Calculated properties

We ran r2SCAN meta-GGA on InVO4 [I41/amd] and found that its mean Bader charge on indium atoms is 2.11 e, its mean Bader charge on vanadium atoms is 2.28 e and its mean Bader charge on oxygen atoms is -1.10 e.
We ran r2SCAN+rVV10 shifted to the HSE06 gap on salesite Cu(IO3)(OH) and found that its RI (long-wavelength limit) is 1.99, its optical dielectric constant is 3.96, its index of refraction n for 589 nm light is 2.04, its birefringence in the long-wavelength limit is 0.270, its Δn at 589 nm is 0.297 and its Abbe number is 27. In the lab, it shows a refractive index of 2.07 (salesite, at 589 nm, single value).